compound	space group	case	theory	V_rel(pair) − ΣV_rel(isolated defects) [Å³]	largest displacement among the host lattice atoms [Å]	net Bader charge of carbon [e]	shortest carbon-copper distance [Å]	net Bader charge of chlorine [e]	shortest chlorine-copper distance [Å]
Cu	Fm-3m	C-Cl pair (interstitial C and Cl on Cu's site), 108-site supercell, 3.38 Å apart, sharing no host neighbours, C beside 6 Cu	DFT (r2SCAN)	0.6	0.17	-0.96	1.90	-0.60	2.39